Simulation summary

Formula	Functional	Mean altermagnetic spin-splitting energy ⟨ΔE⟩ [eV]	Stabilization energy of the best altermagnetic state over the best non-altermagnetic state [meV per magnetic atom]
spherocobaltite (cobaltous carbonate)	r2SCAN+U	0.050	2.6